DFT results

Calculations on Al(N(CH₃)₂)Cl₂ fragment on the aluminum-terminated Al₃Ta(110) surface with rev-vdW-DF2 yield a shortest Al–Ta bond length between adsorbate and surface of 2.76 Å, a shortest bond between an Al atom of the adsorbate and an Al atom of the surface of 2.82 Å, a shortest N–Al bond length between adsorbate and surface of 2.02 Å, a shortest Cl–Al bond length between adsorbate and surface of 2.40 Å, an Al-N bond length of the adsorbed species of 1.98 Å and a C-N bond length of the adsorbed species of 1.48 Å.